Calculated properties

When Ga7Te10 (R32, No. 155) is calculated with LDA, the theoretical band gap is 0.80 eV.
When Ti8Ge7C (F-43m) is calculated with PBEsol, the density is 4.386 g/cm³, the mean nearest-neighbour distance is 2.336 angstrom, the lattice constant a is 11.10 angstrom and the Ti-site bond distance averaged over the first neighbor shell is 2.414 angstrom.